the step in which surface-bound Al(CH3CH(CH2)CH3)2 and TiF4 react to leave Al(CH3CH(CH2)CH3)2F and TiF3 bound to the aluminum-terminated (110) face of gamma-TiAl was studied in rev-vdW-DF2 (remark: this method missed its lab check; no saddle was found on the path), where its barrier along the proposed path, relative to the separately adsorbed reactants equals 0.50 eV.
gaseous Al(NMe3)2Cl3 (from the crystal with space group Pnma, 4 formula units per primitive cell) was studied in rev-vdW-DF2, where its μ equals 0.00 D, its mean r(Al–Cl) equals 2.186 Å and its mean r(Al–N) equals 2.200 Å.
Co at the Mo(110)/TaN(0001) coincidence interface with Ta-terminated WC-type TaN (one solute atom per 1.05 nm², matched at 15:14 surface cells, rotated by 0.4°, TaN strained by 1.4% and -0.7%) was studied in RPBE (remark: the same calculation in r2SCAN missed its lab check; an idealized interface, with no sites tried inside the TaN), where its change in ideal work of separation per segregant atom, Rice-Wang thermodynamic model, segregant on the Mo fracture surface (negative if embrittling) equals -0.22 eV.
An O atom (bonded to 1 In, 1 Ga and 2 Zn; 2.59 Å from the defect) at an O vacancy holding one H (charge -1; as H on metal; the missing O was bonded to 2 In, 1 Ga and 1 Zn; nearest metals Zn at 1.9 Å, Ga at 2.0 Å, In at 2.6 Å, In at 2.8 Å and Ga at 3.2 Å) in amorphous InGaZnO4 with a low mass density of 5.53 g cm⁻³ was studied in DFT (r2SCAN) (remark: not checked against measurements; a learned potential made the glass; metals trap two of the electrons, and in HSE06 such forms are almost never as stable as charge +1; without the cell's charged background, about 0.2 eV higher per unit of positive charge; with the core hole its sign may differ), where its initial-state O 1s core-level binding energy shift relative to the O average in the defect-free film equals 0.30 eV and its initial-state O 1s core-level shift (CLS) from the same atom's binding energy in the pristine structure equals 0.23 eV.